First-principles data

GeSiO4(110) slab (space group C2221, No. 20), 10.0 Å slab | PBEsol | surface energy γ 1.04 J/m2
zinc silicon nitride (ZnSiN2) (space group R3m, No. 160), (11-20) slab, 4.6 Å slab | PBE | surface energy γ 1.27 J/m2
indium(III) phosphide (InP), (110) slab, 10.4 Å slab | Vashishta (force field) | surface energy γ 0.60 J/m2 [experimental value: surface energy = 0.86 J/m² (single crystal, (110) face, indentation bend fracture)]
orthorhombic tungsten monophosphide(100) slab, 5.7 Å slab | r2SCAN (remark: doubtful: it includes the strain energy of another functional's geometry) | surface energy γ 2.36 J/m2
tantalum niobium carbide (TaNb2C3) (space group P-3m1, No. 164), (10-10) slab, 8.2 Å slab | PBEsol | surface energy γ 3.49 J/m2
Sc-Ag compound ScAg2 (space group I4/mmm, No. 139), (110) slab, 7.6 Å slab | PBE | surface energy γ 1.07 J/m2
Ba2Ag2CS (space group P-6m2), (11-20) surface, 6.4 Å film | PBEsol | surface energy γ 0.59 J/m2
Nb2AsP (space group Pc), (010) surface, 4.8 Å film | PBE (remark: doubtful: it includes the strain energy of another functional's geometry) | surface energy γ 1.60 J/m2
Nb2V2CN3(100) slab (space group Imm2, No. 44), 7.2 Å slab | PBE (remark: doubtful: it includes the strain energy of another functional's geometry) | surface energy γ 2.80 J/m2
scandium orthotantalate (ScTaO4) (space group I41md, No. 109), (110) slab, 4.8 Å slab | PBEsol | surface energy γ 1.05 J/m2
Li-Zr-Ta compound LiZrTa (space group P63/mmc, No. 194), (10-10) slab, 4.1 Å slab | PBE | surface energy γ 1.29 J/m2
elemental iron (Fe) (space group Im-3m, No. 229), (110) slab, 13.6 Å slab | PBEsol (remark: doubtful: it includes the strain energy of another functional's geometry) | surface energy γ 3.21 J/m2 [experimental value: Fe (Im-3m): mean surface energy = 2 J/m² (rounded value)]
CrB-type calcium monosilicide(100) slab (space group Cmcm, No. 63), 9.0 Å slab | r2SCAN (remark: doubtful: it includes the strain energy of another functional's geometry) | surface energy γ 1.12 J/m2
MnP-type PdSn(001) slab, 6.3 Å slab | PBEsol | surface energy γ 1.06 J/m2
Ba-Lu-Zr compound BaLu2Zr (space group P-6m2, No. 187), (11-20) slab, 5.2 Å slab | PBE (remark: doubtful: it includes the strain energy of another functional's geometry) | surface energy γ 0.86 J/m2
PbSO3 (space group P21/m), (010) surface, 8.0 Å film | MS2 (remark: doubtful: it includes the strain energy of another functional's geometry) | surface energy γ 0.43 J/m2
AuCdSn2 (space group P-3m1), (10-10) surface, 3.9 Å film | PBE (remark: doubtful: it includes the strain energy of another functional's geometry) | surface energy γ 0.42 J/m2
tetragonal potassium hydrogen fluoride(100) slab, 5.5 Å slab | LDA | surface energy γ 0.34 J/m2
palladium nickel germanide (PdNiGe2) (space group P21/m, No. 11), (010) slab, 3.5 Å slab | PBEsol | surface energy γ 1.28 J/m2
titanium tin antimonide (Ti3Sn2Sb2) (space group C2/m, No. 12), (001) slab, 10.7 Å slab | PET-OMat-S (machine-learned potential) | surface energy γ 0.54 J/m2
corundum-type indium sesquioxide(0001) slab, 14.6 Å slab | PBEsol | surface energy γ 1.22 J/m2
CdZnSb3I(010) slab (space group Cc, No. 9), 15.0 Å slab | PET-MAD-S 1.6+D3(BJ) (machine-learned potential) | surface energy γ 0.72 J/m2
MgCdZn3S5 (space group R3m), (11-20) surface, 7.7 Å film | r2SCAN (remark: doubtful: it includes the strain energy of another functional's geometry) | surface energy γ 0.48 J/m2
C2GeSi5(010) slab (space group Cm, No. 8), 7.1 Å slab | PET-OMat-S (machine-learned potential) | surface energy γ 1.04 J/m2